DD-PBE0 on HSE06 geometries predicts that La substituting for Hf adjacent to W substituting for Hf in monoclinic HfO2 (P2_1/c) (charge -2, spin 3/2, about C1 symmetry, nucleus: W with 6 O at 2.03 to 2.20 Å, part of the defect and with the most spin) (remark: transition-metal guests' couplings missed their lab check; much of the isotropic part may be the PAW potential's error; the PAW potential made test molecules' isotropic parts too large; the orbital term is left out, and may be large; the isotropic part lacks core polarization) has an isotropic ¹⁸³W hyperfine coupling a of -185 MHz.

HSE gives a V_O–2H complex near the a-Al2O3/β-Ga2O3(-201) interface (3.3 Å from interface 1 on the β-Ga2O3 side) (remark: one site in one model; a metastable level; the passivant doesn't stay bonded at the defect; this method missed its lab check) a transition level above valence band of β-Ga2O3 (+4/+3) of 3.88 eV.

transition-state theory on r2SCAN+rVV10 predicts that the reaction O-H* + SiCl4 → O-SiCl3* + HCl (first ligand exchange) on Ge(100)-2×1 covered by OH and H (one each per dimer), same-side OH arrangement along the dimer row (1.28 nm² supercell) (remark: this method missed its lab check on barriers) has a log10 of the rate constant of crossing the barrier in s⁻¹ (from the adsorbed state, 300 °C) of 10.0 and a log10 of the rate constant of crossing the barrier in s⁻¹ (from the adsorbed state, 400 °C) of 10.5.

harmonic transition-state theory on RPBE//rev-vdW-DF2 predicts that CH3C(CH3)NCHCH* dissociation to CH3CCH3* + CHCHN* on NiAl(100)-Al has a log10 of the forward rate constant in s⁻¹ (200 °C) of 3.1, a log10 of the forward rate constant in s⁻¹ (300 °C) of 4.9, a log10 of the forward rate constant in s⁻¹ (400 °C) of 6.1 and a log10 of the backward rate constant in s⁻¹ (300 °C, per site at unit coverages) of -1.0.